At the r²SCAN level, a neutral aluminum-on-zirconium antisite defect in Al3TiZr2 (P63/mmc, #194) (36-atom cell) shows a density of states within about 0.4 eV of the Fermi level of 0.788 states/eV per atom.

At the GAM level, a potassium-on-strontium substitution in RuSr2LiO6 (P21/c, #14) (1 in 8) shows a density of states within about 0.4 eV of the Fermi level of 0.441 states/eV per atom, a spin polarisation near the Fermi level of 29.07 %, a net spin moment of the cell of 2.247 μB and a largest spin moment on one atom of 0.409 μB.

According to LAK, WTaS4 (P-6m2, #187) has a density of states within about 0.4 eV of the Fermi level of 0.328 states/eV per atom.

According to LDA, a neutral Mg-on-In antisite (next to 12 In) in MgIn7 (Fm-3m) (32-atom cell) (remark: doubtful) has a density of states within about 0.4 eV of the Fermi level of 0.501 states/eV per atom.

At the HSE12s level, RhIr2W (Amm2, #38) shows a density of states within about 0.4 eV of the Fermi level of 0.503 states/eV per atom.

According to r²SCAN, a neutral niobium-on-ruthenium antisite defect in Ru2MoNb3 (P4/mmm, #123) (24-atom cell) has a density of states within about 0.4 eV of the Fermi level of 0.585 states/eV per atom.

At the BEEF-vdW level, A15 BiNb3 shows a density of states within about 0.4 eV of the Fermi level of 0.689 states/eV per atom.

At the AM05 level, a strontium-on-barium substitution (12-fold site) in Sc3Ba4O10 (I4/mmm, #139) (1 in 8) shows a density of states within about 0.4 eV of the Fermi level of 0.958 states/eV per atom.

At the optPBE-vdW level, a tin-on-indium substitution (site 1 of 2) in In3Te4 (R-3m, #166) (1 in 12) (remark: doubtful) shows a density of states within about 0.4 eV of the Fermi level of 0.291 states/eV per atom.

According to rVV10, a neutral vacant tellurium site (site 3 of 4) in Hf3SSeTe4 (P3m1, #156) (36-atom cell) has a density of states within about 0.4 eV of the Fermi level of 0.350 states/eV per atom.

At the PBEsol level, a silver-on-palladium substitution (8-fold site) in Al2Pd4Mg3 (P-3m1, #164) (1 in 16) shows a density of states within about 0.4 eV of the Fermi level of 0.362 states/eV per atom.

According to BLYP, a tin-on-tungsten substitution in D019 Ir3W (P63/mmc, #194) (1 in 6) has a density of states within about 0.4 eV of the Fermi level of 0.509 states/eV per atom.

According to PBEsol, a boron-on-oxygen substitution in La5Si3O (P63/mcm, #193) (1 in 4) has a density of states within about 0.4 eV of the Fermi level of 0.779 states/eV per atom.

At the PBEsol level, a tungsten-on-titanium substitution (next to 5 C and 1 N) in NbTiCN (C2/m, #12) (1 in 12) shows a density of states within about 0.4 eV of the Fermi level of 0.390 states/eV per atom.

According to HSE06, a neutral Pd vacancy (next to 4 Mg, 6 Pd and 2 Y) in Mg2YPd5 (I4/mmm) (32-atom cell) has a density of states within about 0.4 eV of the Fermi level of 0.282 states/eV per atom.

At the mBEEF level, Pd3Pt4Ir (C2/m, #12) shows a density of states within about 0.4 eV of the Fermi level of 1.411 states/eV per atom.